Q: What does GGA-PBEsol give for CsMg4PAs2 (P4/mmm, #123) (at 4.5 GPa)?
A: The calculated direct band gap is 0.754 eV.

Q: What does HSE give for GaAlSb2 (P3m1, #156) (+1% uniaxial strain along [0001])?
A: The cell length a is 4.333 Å, the c-axis length is 7.218 Å, the mass density is 4.813 g/cm^3, the mean NN distance is 2.665 Å, the d_min(Al–first shell) is 2.665 Å and the d_max from Al to its first coordination shell is 2.698 Å.

Q: What does GGA-PBEsol give for MgTiCuIn (P4mm)?
A: The lowest optical phonon frequency at Γ (imaginary shown as negative) is 95.62 1/cm, the basal-plane ρe-ph at 300 K is 40.28 μΩ-cm, the ρc (phonon-limited, 300 K) is 50.91 μΩ-cm, the dimensionless electron–phonon coupling λel-ph is 0.456 and the average distance an electron travels between collisions at 300 K is 4.118 nm.

Q: What does LDA (VWN) give for MgPd2Ga (Cmcm, #63)?
A: The density of states within about 0.2 eV of the Fermi energy is 0.391 states/eV per atom.

Q: What does optB88-vdW give for YTeI (Pmmn, #59) (remark: doubtful)?
A: The hole effective mass mh* harmonically averaged over directions is 0.437 m_e.

Task: estimate the r²SCAN result for Hg8Se5Te3 (P3m1).
Answer: enthalpy of formation -0.2 eV per atom

Q: What does LDA give for VNi (P21/m, #11) (-1.6% uniaxial strain along [010])?
A: The density of states within about 0.2 eV of the Fermi energy is 1.237 states/eV per atom, the average Fermi velocity is 2.494 10⁵ m/s, the strain-induced change in total energy is 2.858 meV per atom and the tension-positive uniaxial stress is -5.296 GPa.

Task: estimate the WC result for TiNbN2 (I41/amd, #141).
Answer: density of states within about 0.2 eV of the Fermi energy 0.455 states/eV per atom

Q: What does GFN1-xTB (tight binding) give for Ni3Si (Pm-3m) (+2% uniaxial strain along [110])?
A: The lowest optical phonon frequency at Γ (imaginary shown as negative) is -73.62 1/cm.

Q: What does HISS give for Pt4S3Se2Te3 (P3m1, #156)?
A: The calculated band gap is 0.0 eV.

Q: What does HSE12s give for RbLiZn3O4 (Cm)?
A: The calculated direct band gap is 3.752 eV.

Task: estimate the r²SCAN result for Rb2MnCl4Br2 (I4/mmm, #139).
Answer: lowest optical phonon frequency at Γ (imaginary shown as negative) 34.35 1/cm

Q: What does GGA-PBEsol give for Ru3Co2Al5 (P2/m, #10)?
A: The B0 is 207 GPa.

Task: estimate the GGA-PBEsol result for RbCdYBr3Cl3 (P1, #1).
Answer: B0 13 GPa

Task: estimate the SevenNet-l3i5 (machine-learned potential) result for AlB3P3As (Pm).
Answer: B0 127 GPa

Task: estimate the HSE result for Hf3Mo2Pd (P4/mmm, #123) (on the lattice of Nb3Mo2Pd).
Answer: density of states within about 0.2 eV of the Fermi energy 0.648 states/eV per atom

Q: What does GGA-PBEsol give for TiTaAl2 (Cmmm, #65)?
A: The enthalpy of formation is -0.3 eV per atom.

Task: estimate the HSE result for Ba3B2Ti3O12 (P-62m, #189).
Answer: calculated band gap 3.7 eV

Q: What does r²SCAN give for NiCo (Pm-3m, #221)?
A: The magnetic moment per atom is 1.3 μ_B/atom.
As measured, Co0.5Ni0.5 (alloy, Fm-3m) has a saturation moment per atom of 1.14 μB.

Q: What does GGA-PBEsol give for Ca2NiPt3 (R-3m, #166)?
A: The B0 is 141 GPa.

Task: estimate the HSE result for HfIn2Al (I-4m2, #119).
Answer: B0 94 GPa

Task: estimate the LDA result for ZnAg (R-3m, #166).
Answer: (ρλ)_ab 8.743 10⁻¹⁶ Ω m² and ρ × λ parallel to the c axis 8.264 10⁻¹⁶ Ω m²

Q: What does MS0 give for CdIn2SeTe3 (P1)?
A: The hole effective mass mh* harmonically averaged over directions is 0.257 m_e.

Q: What does DD-r2SCANH give for wurtzite GaN (P63mc) (+1.2% uniaxial strain along [11-20])?
A: The calculated direct band gap is 3.460 eV.
In the lab, unstrained GaN (wurtzite, P63mc) shows a band gap of 3.45 eV (298 K).